compound, symmetry, measured, theory, band gap by QSGW with the vertex [eV], least direct gap by QSGW with the vertex [eV]
rutile SnO2, P42/mnm, "band gap = 3.6 eV (bulk), band gap = 3.5 eV (n-type electrode)", QSGW with the vertex, 4.10, 4.10